First-principles data

harmonic transition-state theory on RPBE//rev-vdW-DF2 predicts that the reaction SiCl3F* → SiCl2F* + Cl* on Si-terminated tetragonal WSi2(112) (remark: DFT didn't follow the whole path; the saddle is mainly another motion than the bond's breaking; the reactant is unbound in this method, so this means little) has a log10 of the forward rate constant in s⁻¹ (200 °C) of 5.4, a log10 of the forward rate constant in s⁻¹ (300 °C) of 6.6 and a log10 of the forward rate constant in s⁻¹ (400 °C) of 7.4.
DFT-PBEsol gives o-Hf0.5Zr0.5O2 (Pca2₁, polar) with 3.12% of O sites vacant and uncompensated ((111) film at +2% biaxial strain, one quasi-random Hf16Zr16O62 cell) (remark: not checked against measurements) a lattice constant a of 5.286 Å, a lattice constant b of 5.080 Å and a lattice constant c of 5.068 Å.
r2SCAN+rVV10 predicts that an m-Hf0.5Zr0.5O2 (010) slab in vacuum (P21/c, 6 cation layers) (Hf and Zr in alternate planes, with 1 HCl taken up on each face per 27 Å² cell) (remark: not checked against measurements) has a surface energy (mean of both faces, relative to the crystal and free HCl at 0 K) of 0.9 J/m², an energy relative to the bulk monoclinic (P21/c) phase and free HCl at 0 K of 247.2 meV per cation and an energy change from the bare film (per HCl taken up, negative if favorable) of -1.315 eV.
scalar-relativistic ωB97M-V gives a single gas-phase pair of neutral Mn and Y atoms (lowest electronic state found, relative to the separate atoms) (remark: not checked against measurements) an interaction energy (1.2 Å apart) of 38.58 eV, an interaction energy (1.3 Å apart) of 23.57 eV, an interaction energy (1.4 Å apart) of 14.45 eV, an interaction energy (1.5 Å apart) of 8.860 eV, an interaction energy (1.6 Å apart) of 5.521 eV and an interaction energy (1.8 Å apart) of 2.382 eV.
PBE0-D3(BJ)//ωB97X-D3(BJ) predicts that gaseous FeF2(CO)4 (name: tetracarbonyldifluoroiron) (remark: not checked against measurements) has an anion vertical detachment energy (the anion is rearranged) of 3.51 eV.
RPBE on r2SCAN geometries predicts that the Co_{V} defect in V2N (divanadium nitride) (space group P-31m, #162) has a magnetic moment of Co of 0.7 μB.
r2SCAN+rVV10 gives a gain peak (mostly the Si-H stretch of SiH bonded to Ge and two Si) in the infrared difference spectrum (after less before, reacting groups only, field normal to the surface, 20 cm-1 line width) of the step Cl* + H* → HCl(g) (with one atom from each of two neighbouring top atoms that aren't dimerised (SiH-Cl and GeH-H); each site atom also has an outer H) on Si(001)-2×1 with all other surface sites capped by H (2.4 nm² cell) (remark: not checked against measurements; this method's intensities are noisy on Si and Ge, and weak ones by twofold or more; the product may have lower forms) an infrared intensity gained (per cell, as that of one line of the same height) of 14 km/mol.
PBE0-D3(BJ)//ωB97X-D3(BJ) gives the reaction Si2H5(g) + e⁻ → SiH2(g) + SiH3⁺(g) + 2e⁻ (remark: not checked against measurements) a thermochemical threshold energy at 0 K of 10.83 eV.
rev-vdW-DF2 predicts that Al(CH3CH(CH2)CH3)Cl2* → AlCl2* + CH3CH(CH2)CH3* over the Al/Sc-terminated Al3Sc (111) surface has a Al-C distance in the transition state (breaking bond) of 2.87 Å, a magnitude of the transition state's imaginary frequency (rigid slab) of 119 cm-1, a net Bader charge on the adsorbate in the transition state of -1.32 e and a zero-point correction to the forward barrier of -0.03 eV.
ωB97X-D3(BJ) predicts that gaseous CH3N(CH3)SiH2SiHCl2 has a dipole moment of 1.68 D.
r2SCAN-D4//ωB97X-D3(BJ) predicts that the gas-phase dissociative ionization e⁻ + IrCp(PF3) → IrCp⁺ + PF3 + 2 e⁻ (remark: not checked against measurements; a ground state's spin is unsure) has a thermochemical threshold energy at 0 K of 9.67 eV.
ωB97M-V/SMD//B3LYP-D4 gives the SiH3-GeH3 + HO2⁻ reaction in aqueous solution (Si–Ge bond oxidation, SiGe cluster model) (3 further explicit waters, etchant at 1 mol/L, multistep oxidation) (remark: this method missed its lab check) a Gibbs energy of the reactant complex relative to the separated reactants (25 °C) of 17.5 kJ/mol, a Gibbs energy of the first transition state relative to the separated reactants (Si-O forms, 25 °C) of 33.8 kJ/mol, a Gibbs energy of the intermediate relative to the separated reactants (adduct, 25 °C) of 14.5 kJ/mol, a Gibbs energy of the second transition state relative to the separated reactants (Ge-O forms, Si-Ge breaks and O-O breaks, 25 °C) of 48.5 kJ/mol and a Gibbs energy of the product complex relative to the separated reactants (25 °C) of -422.8 kJ/mol.
RPBE-D3//r2SCAN+rVV10 gives RuCpEt(CO)2 adsorbed on α-cristobalite SiO2(101) with 2.4 OSiMe3 and 2.4 OH per nm² (coverage 0.61 per nm², intact) (remark: not checked against measurements; one of several forms of this termination) an adsorption energy (negative if bound) of -0.51 eV.
scalar-relativistic r2SCAN predicts that a single gas-phase pair of neutral Na and Pb atoms (lowest electronic state found, positive if the Pb end is positive) has a dipole moment (0.25 Å apart) of -5.80 D, a dipole moment (0.3 Å apart) of -4.08 D, a dipole moment (0.35 Å apart) of -2.54 D, a dipole moment (0.4 Å apart) of 0.46 D, a dipole moment (0.45 Å apart) of -1.01 D and a dipole moment (0.5 Å apart) of 0.25 D.
RPBE//rev-vdW-DF2 predicts that the reaction 5 Al(C2H5)3(g) + TaI5(g) → Ta(s) + 5 Al(C2H5)2I(g) + 5/2 C2H4(g) + 5/2 C2H6(g) (remark: this method missed its lab check, putting depositions too far uphill) has an electronic reaction energy of -2.38 eV, a reaction free energy with each gas at 1 bar (200 °C) of -5.17 eV, a reaction free energy with each gas at 1 bar (300 °C) of -5.73 eV and a reaction free energy with each gas at 1 bar (400 °C) of -6.27 eV.
rev-vdW-DF2 gives an ordered monolayer of the carboxylic acid C13H23F3O2 (R-COOH → RCOO* + H*, R = 12,12,12-trifluorododecyl, H* on a surface anion) on clean alpha-Al2O3 (0001) (2.56 molecules per nm², 1 per cell) (remark: not checked against measurements) a reaction energy per molecule (from the uncoated surface and the gas, negative if favourable) of -3.09 eV and a reaction energy per area (from the uncoated surface and the gas, negative if favourable) of -7.9 eV/nm².
DFT (r2SCAN) predicts that the asymmetric 50.1° grain boundary (2 -3 0)/(-2 8 -7) (Σ39) in fcc Ir (remark: not checked against measurements) has a grain boundary energy of 1.88 J/m².
DFT (r2SCAN) gives an O atom (bonded to 1 In and 3 Zn; 2.51 Å from the defect) at an O vacancy holding one H (charge -1; as H on metal; the missing O was bonded to 1 In and 3 Zn; nearest metals In at 1.4 Å, Zn at 1.8 Å, Zn at 2.1 Å, Zn at 2.7 Å and Zn at 3.3 Å) in amorphous In-Zn oxide (In:Zn = 1:3) (remark: such values missed their lab check; a learned potential made the glass; it may ionize in a larger cell; metals trap two of the electrons, and in HSE06 such forms are almost never as stable as charge +1) a quadrupole coupling C_Q of ¹⁷O of -1.24 MHz and a field-gradient asymmetry η of 0.33.
rev-vdW-DF2 gives the reaction Mo((CH3)3CN)2(N(CH3)2)2* + H* → Mo((CH3)3CN)2(N(CH3)2)* + HN(CH3)2* on Mo(321) (remark: this method puts whole depositions too far uphill) a reaction energy (each species adsorbed separately) of -1.36 eV.
LC-ωPBE-D3(BJ)/SMD//B3LYP-D4 predicts that aqueous-phase Si–O bond scission in the SiO2 cluster model Si(OH)2F-OSiH3 by HF in the presence of HCl (3 further explicit waters, etchant at 1 mol/L, its parts already together, associative path) (remark: this method missed its lab check; the change with temperature is unreliable) has a log10 of the Eyring rate per bond in s⁻¹ (80 °C, 1 mol/L of preassociated etchant) of 3.8.
r2SCAN+rVV10 gives an N atom (in C11H24HfN3; bonded to H, 2 C and Hf) of reacted HfCp(NMe2)3 (turned into C11H24HfN3 (with H from the slab, on O)) on surface-hydroxylated anatase TiO2(001) (4.7 OH_t/nm²) (coverage 0.78 per nm²) (remark: the real surface's full reconstruction is left out; other products may be lower) a bond length N-H of 1.02 Å, a bond length N-C of 1.48 Å, a bond length N-Hf of 2.45 Å and a height above the adsorbate-free surface's top heavy atom of 2.0 Å.
LAK + Boltzmann transport with a constant mean free path predicts that ScNiSn (space group Pnma, #62) (r2SCAN structure, axes b < a < c) (remark: the same calculation in r2SCAN missed its lab check; so anisotropic that a polycrystal's value can lie far from the mean) has an apparent carrier density from the size of the mean Hall coefficient at 295 K of 1.74 ×10²² cm⁻³ and a Hall mobility at 295 K per nm of mean free path of 2.00 cm²/(V s).
DFT (r2SCAN) predicts that Ge (germanium) (space group Fd-3m, #227) (in shear on (110) along [1-10], other stresses relaxed) has a strain energy (at 21% shear strain) of 116.9 meV/atom, a strain energy (at 24.5% shear strain) of 153.0 meV/atom, a strain energy (at 28% shear strain) of 190.7 meV/atom, a strain energy (at 31.5% shear strain) of 229.8 meV/atom, a strain energy (at 35% shear strain) of 269.3 meV/atom and a strain energy (at 38.5% shear strain) of 308.6 meV/atom.
transition-state theory on ωB97M-V//r2SCAN+rVV10 gives (cyclopentadienyl)tris(dimethylamido)hafnium adsorbed on a full inhibitor layer of trichloro(propyl)silane (bound by Si(nPr)Cl3 + H* → SiC3H7Cl2* + HCl; 2.6 per nm²) on amorphous Si3N4 film surface with NH2 and NH site densities of 4.3 and 4.3 nm⁻², respectively (1.16 nm² cell, gas at 10 Pa) (remark: not checked against measurements; one patch of a glass that a learned potential made; the slab has a lower form; with estimated vibrations) a log10 of the equilibrium fractional coverage by the intact molecule, ignoring reactions (250 °C) of -7.0.
DFT (r2SCAN) predicts that a Ga atom (bonded to 4 O; 3.86 Å from the defect) at interstitial H (charge -1; as a hydroxyl; nearest metals Ga at 2.3 Å, Zn at 2.5 Å, Ga at 2.8 Å, Zn at 2.8 Å and Ga at 2.9 Å) in a-InGaZnO (In:Ga:Zn = 1:3:2) (remark: not checked against measurements; a learned potential made the glass; metals trap two of the electrons, and in HSE06 such forms are almost never as stable as charge +1; without the cell's charged background, about 0.2 eV higher per unit of positive charge; with the core hole its sign may differ) has an initial-state Ga 1s binding-energy shift (relative to its element's mean in the defect-free film) of 0.07 eV and an initial-state Ga 1s binding-energy shift (relative to the same atom without the defect) of 0.09 eV.
HISS gives a Si dangling bond (backed by two Si and one Ge, a model of the Pb1 centre) near the interface of SiO2 on Si0.75Ge0.25(001) with the in-plane lattice parameter of the Si0.75Ge0.25 fixed to that of Si (1.0 Å into the Si0.75Ge0.25 from interface 1, total charge -1, reaction: Si-H + H in a bond of the channel → bare Si + H2) (remark: one path at one site in one model; the bonds that change differ from those named; the reactants have a lower arrangement; the same calculation in HSE06 missed its lab check) an energy of the initial state relative to the neutral dangling bond alone, H2 in the gas and an electron at the conduction edge of Si0.75Ge0.25 of -0.12 eV.
RPBE//rev-vdW-DF2 gives the reaction CH3N(C)CH2* → CH3N(C)CH* + H* on W(110) an activation barrier from the adsorbed reactant of 0.54 eV.
r2SCAN-D4/SMD//B3LYP-D4 gives Si–N bond scission by aqueous HF/CH3COOH in the SiN_x model cluster SiF3-N(SiH3)2 (3 further explicit waters, etchant at 1 mol/L, its parts already together, associative path) (remark: this method missed its lab check; in ωB97M-V/SMD it lies below a neighboring minimum, so is no barrier from that side) a Gibbs energy of the fourth transition state relative to the separated reactants (H transfer, 25 °C) of -31.8 kJ/mol.
PBEsol on HSE06 geometries predicts that N on C's site next to interstitial H in 4H-SiC (space group P63mc) (4H polytype, charge +1, spin 1/2, on the quasi-cubic site of C, about Cs symmetry, nucleus: Si with 4 C at 1.88 to 1.91 Å and 1 H at 2.00 Å, 2.0 Å from the atom with the most spin) (remark: this charge is never the stable one; the isotropic part lacks core polarization) has an isotropic ²⁹Si hyperfine coupling a of -50.1 MHz and an axial ²⁹Si hyperfine coupling b (A∥ = a + 2b) of 0.05 MHz.
LAK predicts that CrB-type ZrPd (r2SCAN structure, axes a < c < b) (remark: the lattice has imaginary phonons at 295 K in one or more functionals) has a product ρλ of resistivity and mean free path (constant mean free path, along a) of 14.9 ×10⁻¹⁶ Ω m², a product ρλ of resistivity and mean free path (constant mean free path, along b) of 18.4 ×10⁻¹⁶ Ω m², a product ρλ of resistivity and mean free path (constant mean free path, along c) of 21.7 ×10⁻¹⁶ Ω m² and a product ρλ of resistivity and mean free path (constant mean free path, from the conductivity's mean over directions) of 17.9 ×10⁻¹⁶ Ω m².
r2SCAN ΔSCF gives a metal with a share of the trapped electrons at an O vacancy (charge 0) in amorphous In-Ga-Zn oxide (In:Ga:Zn = 4:1:1) (remark: not checked against measurements; a learned potential made the glass; some sites may ionize in a larger cell; some sites aren't minima in HSE06; some sites include a lasting rearrangement of the glass) a core-level In 3d binding-energy shift (relative to its element's mean in the defect-free film, mean over 16 sites where that is In) of -0.31 eV, a core-level In 3d binding-energy shift (relative to its element's mean in the defect-free film, lowest of 16 sites where that is In) of -0.59 eV, a core-level In 3d binding-energy shift (relative to its element's mean in the defect-free film, highest of 16 sites where that is In) of 0.03 eV, a scatter (1σ) of the core-level In 3d binding-energy shift (over 16 sites where that is In) of 0.20 eV, a core-level In 3d binding-energy shift (relative to its element's mean in the defect-free film, mean over the 11 sites where it's bonded to 4 O) of -0.36 eV and a core-level In 3d binding-energy shift (relative to its element's mean in the defect-free film, mean over the 3 sites where it's bonded to 5 O) of -0.16 eV.
ωB97M(2) with measured sublimation enthalpies and rev-vdW-DF2's formation energy of the solid gives the reaction 7/2 [Al(N(CH3)2)3]2(g) + TiF4(g) → Al3Ti(s) + 4 Al(N(CH3)2)2F(g) + 13 CH3NCH2(g) + 13/2 H2(g) (remark: the same calculation in ωB97M-V missed its lab check) a reaction enthalpy at 298 K of 23.46 eV.